r²SCAN run on La2Mn2Zn15 (R-3m) finished: highest spin moment in any atom-centred sphere = 3.89 μB
r²SCAN run on Y2Co3ZnGe4 (P-4m2) finished: Y 4d electron count per atom (filled states) = 2.2, centroid of the occupied Y 4d PDOS (EF = 0) = -2.80 eV, Co 3d electron count per atom (filled states) = 8.0, centroid of the occupied Co 3d PDOS (EF = 0) = -1.73 eV, Zn 3d electron count per atom (filled states) = 9.9, centroid of the occupied Zn 3d PDOS (EF = 0) = -7.79 eV
HSE run on BiSbOS₂ (P4/nmm) finished: calculated Eg^dir = 0.48 eV, calculated band-gap energy (incl. SOC) = 0.35 eV, calculated Eg^dir (with SOC) = 0.35 eV
r²SCAN run on Y₂Ni₃Zn (P6₃/mmc) finished: principal component of the electric field gradient at the yttrium site = 0.49 ×10²¹ V/m², Y-site field-gradient asymmetry parameter = 0.00, principal component of the electric field gradient at the nickel site = -2.48 ×10²¹ V/m², Ni-site field-gradient asymmetry parameter = 0.07, Ni quadrupolar coupling magnitude = 9.70 MHz, highest Ni NQR frequency = 4.85 MHz